DFT results

Crystal; Space group; Case; Method; Remark; Result
tetragonal S2 Sc4 Sn1; I4_1/amd; -; r2SCAN+rVV10; -; energy of formation -1.38 eV/atom
monoclinic Ag1 Cl8 Hg2 Rb2; C2/m; -; r2SCAN+rVV10; -; "elongation of the equilibrium shape 1.139; flatness of the equilibrium shape 1.12; share of the equilibrium shape on its main form of face 29 %; mean surface energy of the equilibrium shape 0.21 J/m²; formation energy of a 5 nm particle -1.225 eV per atom; sphericity of the equilibrium shape 0.92"
CdI2-type SiS2; P-3m1; -; hybrid DFT (HSE06); -; calculated least direct gap 2.82 eV
Mg2ZnWO6; R3; -; evGW0; -; calculated band gap 5.60 eV
orthorhombic Nb2 Tc1 Zr1; Immm; -; DFT (r2SCAN); -; net moment 0.00 μB/atom
orthorhombic Au6 Tb1 Zn6; Immm; -; DFT (r2SCAN); 4f moments left out; net moment 0.00 μB/atom
La3Au3Bi4; I-43d; (310) surface; DFT (r2SCAN); -; surface energy 0.85 J/m2
MoRu2; Cmcm; -; DFT (r2SCAN); -; energy of formation 0.04 eV/atom